Simulation summary

Task: estimate the DFT (PBEsol) result for random substitution of aluminum by magnesium in CuAl2 (copper dialuminide) (space group I4/mcm, tetragonal) (c = 11.9/100 per lattice site, or 18% relative to Al sites only).
Answer: root-mean-square displacement of the atoms from their lattice sites 0.09 Å and largest principal strain against the perfect crystal at equal volume (in any cell, uncertain by up to 2 points) 1.0 %

Q: What does DFT (PBEsol) give for random substitution of nickel by molybdenum in NiAl (nickel monoaluminide) (space group Pm-3m, cubic) (c = 2.8/100 per lattice site, or 6% relative to Ni sites only)?
A: The root-mean-square displacement of the atoms from their lattice sites is 0.06 Å and the largest principal strain against the perfect crystal at equal volume (in any cell, uncertain by up to 2 points) is 0.5 %.

Task: estimate the DFT (PBEsol) result for random substitution of aluminum by copper in Al3Sc (scandium trialuminide) (space group Pm-3m, cubic) (c = 2.9/100 per lattice site, or 4% relative to Al sites only).
Answer: root-mean-square displacement of the atoms from their lattice sites 0.04 Å and largest principal strain against the perfect crystal at equal volume (in any cell, uncertain by up to 2 points) 0.2 %

Task: estimate the DFT (PBEsol) result for random substitution of silicon by tin in TiSi2 (titanium disilicide) (space group Fddd, orthorhombic) (c = 6.2/100 per lattice site, or 9% relative to Si sites only).
Answer: root-mean-square displacement of the atoms from their lattice sites 0.09 Å and largest principal strain against the perfect crystal at equal volume (in any cell, uncertain by up to 2 points) 0.3 %

Q: What does DFT (PBEsol) give for random substitution of iridium by niobium in Ir (iridium) (space group Fm-3m, cubic) (concentration of 2.9 per 100 host sites)?
A: The root-mean-square displacement of the atoms from their lattice sites is 0.02 Å and the largest principal strain against the perfect crystal at equal volume (in any cell, uncertain by up to 2 points) is 0.1 %.

Task: estimate the DFT (PBEsol) result for randomly placed interstitial O atoms in Ni2Al3 (space group P-3m1) (3.0 per 100 lattice sites, begun near sites of Ni, with those atoms pushed between the sites instead) (remark: not fully relaxed).
Answer: root-mean-square displacement of the atoms from their lattice sites 0.52 Å, largest principal strain against the perfect crystal at equal volume (in any cell, uncertain by up to 2 points) 0.5 % and mean number of Al neighbors of an interstitial 3.9

Q: What does DFT (PBEsol) give for randomly placed Ag atoms on Co sites in CoSi2 (space group Fm-3m) (5.8 per 100 lattice sites, or 17% of the Co sites)?
A: The root-mean-square displacement of the atoms from their lattice sites is 0.14 Å and the largest principal strain against the perfect crystal at equal volume (in any cell, uncertain by up to 2 points) is 1.0 %.

Q: What does DFT (PBEsol) give for random substitution of ruthenium by niobium in Ru (ruthenium) (space group P6_3/mmc, hexagonal) (concentration of 12.0 per 100 host sites)?
A: The root-mean-square displacement of the atoms from their lattice sites is 0.06 Å and the largest principal strain against the perfect crystal at equal volume (in any cell, uncertain by up to 2 points) is 0.4 %.

Q: What does DFT (PBEsol) give for randomly placed Ga atoms on Rh sites in Rh (space group Fm-3m) (2.9 per 100 lattice sites)?
A: The root-mean-square displacement of the atoms from their lattice sites is 0.01 Å and the largest principal strain against the perfect crystal at equal volume (in any cell, uncertain by up to 2 points) is 0.1 %.

Q: What does DFT (PBEsol) give for random substitution of nickel by silver in NiSi (nickel monosilicide) (space group Pnma, orthorhombic) (c = 3.1/100 per lattice site, or 6% relative to Ni sites only)?
A: The root-mean-square displacement of the atoms from their lattice sites is 0.08 Å and the largest principal strain against the perfect crystal at equal volume (in any cell, uncertain by up to 2 points) is 1.4 %.